Ta2AlC MAX phase [P63/mmc], (11-20) surface by r²SCAN => energy of hydrogen adsorption with the regularized-restored SCAN (r²SCAN) functional -1.35 eV